Mo4S5Se3 (Pm, no. 6)
functional: PBE+D3(BJ)
harmonic average of the effective mass of holes over crystal directions: 0.792 m_e

HfPtS4 (P2/m), -2.4% biaxial strain in the (100) plane
functional: rev-vdW-DF2
harmonic average of the effective mass of holes over crystal directions: 0.591 m_e
energy relative to the unstrained structure: 11.34 meV/atom
average in-plane stress (tensile positive): -3.726 GPa

MgZnGe2O6 (R3, no. 146), -2.4% [11-20] uniaxial strain
functional: mBJ
harmonic average of the effective mass of holes over crystal directions: 2.250 m_e

barium lead zirconium oxide (BaPbZr2O6) (Pmm2, no. 25), -0.8% [001] uniaxial strain
functional: DFT-PBE
remark: doubtful
harmonic average of the effective mass of holes over crystal directions: 1.681 m_e

Li2TaNbO6 (Pmm2)
functional: DFT-PBE
remark: doubtful
harmonic average of the effective mass of holes over crystal directions: 1.533 m_e

Ga6P5As (C222, no. 21)
functional: SCAN
harmonic average of the effective mass of holes over crystal directions: 0.206 m_e

Ge3Si3N8 (Pm), -0.75% uniaxial strain along [010]
functional: DFT (LDA)
remark: doubtful
harmonic average of the effective mass of holes over crystal directions: 1.234 m_e

1T-tin diselenide, [1-100], [0001] shear strain component = +5.4%
functional: DFT (LDA)
remark: doubtful
harmonic average of the effective mass of holes over crystal directions: 0.998 m_e

wurtzite CdTe (P63mc)
functional: DFT (LDA)
harmonic average of the effective mass of holes over crystal directions: 0.164 m_e
experiment: CdTe (zincblende, F-43m): hole mass = 0.66 m_e (77 K)

Mg4SSeTe2 (R3m, no. 160)
functional: DFT-PBE
harmonic average of the effective mass of holes over crystal directions: 0.497 m_e

YBi2O4Cl (P4/mmm, no. 123)
functional: DFT-PBEsol
harmonic average of the effective mass of holes over crystal directions: 0.903 m_e

Sr2MgWO6 (I4/m), +0.5% uniaxial strain along [001]
functional: DFT (LDA)
remark: doubtful
harmonic average of the effective mass of holes over crystal directions: 1.951 m_e

InAl3Sb2As2 (Amm2, no. 38)
functional: PBE+D4
harmonic average of the effective mass of holes over crystal directions: 0.119 m_e
Voigt–Reuss–Hill shear modulus: 30.95 GPa
Hill Young's modulus EH: 78.85 GPa
Poisson's ratio (Hill): 0.274
empirical-model Hv: 4.673 GPa

Sc2O2Se (I4/mmm, no. 139), at a pressure of 15 GPa
functional: mBJ
harmonic average of the effective mass of holes over crystal directions: 0.511 m_e

tin cadmium selenide (SnCdSe2), 2D form, uniaxial strain εxx = +0.75%, x ∥ shortest lattice vector
functional: DFT-PBEsol
harmonic average of the effective mass of holes over crystal directions: 0.672 m_e
energy relative to the unstrained structure: 0.175 meV/atom
in-plane uniaxial stress (+ tensile, − compressive): 0.194 N/m

BaCa2Ti3O9 (Cmmm)
functional: DFT-PBE
harmonic average of the effective mass of holes over crystal directions: 1.157 m_e
Voigt–Reuss–Hill shear modulus: 80.89 GPa
Hill Young's modulus EH: 209.3 GPa
Poisson's ratio (Hill): 0.294
vL (polycrystal): 7.790 km/s